formula & symmetry & case & theory & strain normal to the (0001) plane [%] \\
\hline
trigonal LaLuO₃ (lanthanum lutetium oxide) & P3m1 & (0001) in-plane biaxial strain of +2% & PBEsol & -2.422 \\
alpha-ditantalum carbide & - & (0001) in-plane biaxial strain of +1% & PBEsol & -0.545 \\
MgFeO3 & R-3 & -1% biaxial strain in the (0001) plane & PBE & 0.815 \\
trigonal CdHgZnS₃ & P3m1 & (0001) in-plane biaxial strain of +2% & PBE & -1.464 \\
hexagonal LaFe₃Si₂ & P6/mmm & (0001) in-plane biaxial strain of +1.2% & PBE & -1.013 \\
hexagonal TiMo₂C₃ & P6̄m2 & (0001) in-plane biaxial strain of +3% & PBE & -1.054 \\
wurtzite aluminium antimonide & - & (0001) in-plane biaxial strain of -2.4% & PBE & 1.130 \\
trigonal MoSSe & P3m1 & (0001) in-plane biaxial strain of +1% & PBE+D3(BJ) & -0.359 \\